First-principles data

With r²SCAN, we obtain for Sr3IrC4 (C2/m) an elastic constant C44 of 27.6 GPa, an elastic constant C55 of 41.1 GPa, an elastic constant C66 of 15.1 GPa, an elastic constant C15 of -33.3 GPa, an elastic constant C25 of 11.5 GPa and an elastic constant C35 of 16.7 GPa.

Calculations on Cu7Ag (Fmmm) with r²SCAN yield a Bader volume averaged over Cu sites of 11.8 Å³ and a Bader volume averaged over Ag sites of 15.2 Å³.

With r²SCAN, we obtain for PtAuF6 (P-1) a largest local spin moment inside an integration sphere of 0.56 Bohr magnetons.

With r2SCAN+rVV10, we obtain for TaCu3Po4 (P-43m) a Po quadrupolar asymmetry parameter ηQ of 0.00.

Calculations on hexagonal neodymium hydroxide with r²SCAN yield an electron effective mass of 0.61 mₑ.

Calculations on Sc4Se2S (Cmmm) with r²SCAN yield an interband contribution to ε2 at 3 eV of 4.7 and an interband contribution to ε2 at 5 eV of 5.4.

Calculations on KAgF5 (C2/m) with r²SCAN yield a compression modulus of 28 GPa.

With r²SCAN, we obtain for Na2Li2TcO4 (C2/m) an effective mass of holes at an angle of 18° to [101] of 12 mₑ.